{"compound": "Ni3Rh3Ru", "space_group": "No. 176", "method": "DFT (r2SCAN)", "magnetisation μ0M [T]": 0.42, "DOS spin polarization at EF [%]": -8}
{"compound": "Mg4Mn6O15Rb", "space_group": "No. 229", "method": "r2SCAN+U", "magnetisation μ0M [T]": 0.86, "DOS spin polarization at EF [%]": 100}
{"compound": "Hg2IrF8", "space_group": "C2/m", "method": "DFT (r2SCAN)", "magnetisation μ0M [T]": 0.075}
{"compound": "F7K2Pu", "space_group": "No. 15", "method": "DFT (r2SCAN)", "magnetisation μ0M [T]": 0.23}
{"compound": "O4PtRh", "space_group": "No. 109", "method": "DFT (r2SCAN)", "magnetisation μ0M [T]": 0.16, "DOS spin polarization at EF [%]": -33}
{"compound": "Co5Cr3", "space_group": "No. 65", "method": "DFT (r2SCAN)", "magnetisation μ0M [T]": 0.58, "DOS spin polarization at EF [%]": -81}
{"compound": "PaFeAsN", "space_group": "P4/nmm", "method": "DFT (r2SCAN)", "magnetisation μ0M [T]": 0.55, "DOS spin polarization at EF [%]": -77}
{"compound": "TiMnFeSn", "space_group": "F-43m", "method": "DFT (r2SCAN)", "magnetisation μ0M [T]": 0.91, "DOS spin polarization at EF [%]": -17}
{"compound": "F4V", "space_group": "No. 65", "method": "r2SCAN+U+rVV10", "magnetisation μ0M [T]": 0.19}
{"compound": "Fr3AmSb2O6", "space_group": "P-3m1", "method": "DFT (r2SCAN)", "magnetisation μ0M [T]": 0.24}
{"compound": "HfS6Sc2Y", "space_group": "No. 146", "method": "DFT (r2SCAN)", "magnetisation μ0M [T]": 0.047, "DOS spin polarization at EF [%]": 39}
{"compound": "F6LiNbRb", "space_group": "No. 163", "method": "DFT (r2SCAN)", "magnetisation μ0M [T]": 0.077}